Simulation summary

HfGeS$_{3}$ [Pnma] by r2SCAN meta-GGA -> rigidity modulus 13 GPa, modulus of elasticity 32 GPa
Nb$_{5}$TcNi$_{2}$B$_{6}$ [Amm2] by r2SCAN meta-GGA -> rigidity modulus 194 GPa, modulus of elasticity 473 GPa
Sc$_{4}$AsSe$_{3}$ [I4/mmm] by r2SCAN meta-GGA -> rigidity modulus 52 GPa, modulus of elasticity 130 GPa
ScC [C2/c] by GGA-PBEsol -> rigidity modulus 87 GPa, modulus of elasticity 217 GPa